Calculated properties

- dissociation of adsorbed MoO2Cl2 into adsorbed MoO2Cl and Cl on NH-precovered Mo(110) (7.1 NH per nm²), 1.12 nm² cell: optB88-vdW//rev-vdW-DF2 (remark: the same calculation in rev-vdW-DF2 missed its lab check on clean surfaces' barriers; the layer rearranges into a higher form than its reference, and a lower one may exist; an adsorbed state may be short-lived; it may split as it lands; the layer has a lower arrangement that the search missed; the search may have missed a lower arrangement of the layer) energy barrier for the surface reaction from the adsorbed initial state 0.26 eV
- solid Co(iPr-amd)2, molecular crystal, space group C2/c, 2 formula units per primitive cell, an ordered model of a disordered crystal: r2SCAN-D4//rev-vdW-DF2 (remark: the same calculation in rev-vdW-DF2 missed its lab check on differences between like compounds) static energy of sublimation ΔE_sub, phonons and molecular vibrations excluded 108.6 kJ/mol, enthalpy of sublimation at 298 K 104.6 kJ/mol, D4 term of the sublimation energy excluding zero-point and thermal effects 77.3 kJ/mol